Simulation summary

| Formula | Method | Remark | Static relative permittivity εr |
|---|---|---|---|
| amorphous Si57Mg37B6 oxynitride with 54% N | DFT (r2SCAN) | a learned potential made the glass | 8.277 |